At the DFT-r2SCAN level, a statistically disordered mixed crystal of Au₀.₄₉₂Rh₀.₅₀₈ (#225) shows a mixing energy of 164.5 meV per atom, an alloy interaction parameter of 0.658 eV per shared site, a density of 15.9 g/cc and an excess volume relative to Vegard's law of 0.4 %.
According to DFT-r2SCAN, a random alloy of Hf0.975Si0.025O2 (P21/c) has a mixing energy of 15.7 meV per atom, an alloy interaction parameter of 1.934 eV per shared site, a density of 9.95 g/cc and an excess volume relative to Vegard's law of 0.6 %.
At the DFT-r2SCAN level, a statistically disordered mixed crystal of (La₀.₃₇₅Lu₀.₆₂₅)₂O₃ (#206) shows a mixing energy of 42.3 meV per atom, an alloy interaction parameter of 0.451 eV per shared site, a density of 7.97 g/cc and an excess volume relative to Vegard's law of -0.3 %.
At the r2SCAN+U level, a random alloy of V0.25Rh0.75O2 (Pmma) shows a mixing energy of 5.2 meV per atom, an alloy interaction parameter of 0.084 eV per shared site, a density of 6.59 g/cc and an excess volume relative to Vegard's law of -0.1 %.
According to DFT-r2SCAN, a statistically disordered mixed crystal of Hf₀.₈₇₅Zr₀.₁₂₅SiO₄ (#141) has a mixing energy of 0.1 meV per atom, an alloy interaction parameter of 0.004 eV per shared site, a density of 6.65 g/cc and an excess volume relative to Vegard's law of 0.0 %.
According to DFT-r2SCAN, a statistically disordered mixed crystal of CuSc₀.₆₃₃Ga₀.₃₆₇O₂ (#166) has a mixing energy of 25.5 meV per atom, an alloy interaction parameter of 0.439 eV per shared site, a density of 5.16 g/cc and an excess volume relative to Vegard's law of 0.1 %.
At the DFT-r2SCAN level, a random alloy of La1.75Gd0.25O3 (Ia-3) shows a mixing energy of 5.7 meV per atom, an alloy interaction parameter of 0.129 eV per shared site, a total spin moment per atom of 0.00 μ_B/atom, a density of 6.07 g/cc and an excess volume relative to Vegard's law of 0.0 %.
According to DFT-r2SCAN, a statistically disordered mixed crystal of Gd₃Nb₀.₅Sb₀.₅O₇ (#63) (remark: The cell didn't keep the structure that is given, since the atoms of one kind of site moved 0.18 Å together, so its values are those of a distorted form) has a mixing energy of -0.8 meV per atom, an alloy interaction parameter of -0.036 eV per shared site, a total spin moment per atom of 0.00 μ_B/atom, a density of 7.59 g/cc and an excess volume relative to Vegard's law of 0.5 %.